First-principles data

1. lanthanum iron silicide LaFeSi₂ (Cmcm, #63), (001) facet, 8.0 Å slab: HSE12s electronic density of states near the Fermi level (within about 0.2 eV) 0.373 states/eV per atom, spin polarization near the Fermi level -0.30 %, maximum spin magnetic moment on a single atom 3.016 μB